Simulation summary

- oxygen vacancy after NH addition in the near-interface region of an all-amorphous SiO2-on-InGaZnO4 stack (model #2), d_int = 2.3 Å (in a-InGaZnO4, from interface #1): TASK (remark: one site in one model; the glass itself may hold the carrier; the passivant doesn't stay bonded at the defect; the defect moves or rebonds away from this site; includes a wider rearrangement of the stack; an unsure charge correction; the same calculation in HSE06 missed its lab check) E(+6/+5) − EV, with EV of amorphous InGaZnO4 0.40 eV, E(+5/+2) − EV, with EV of amorphous InGaZnO4 0.62 eV, E(+5/0) − EV, with EV of amorphous InGaZnO4 0.58 eV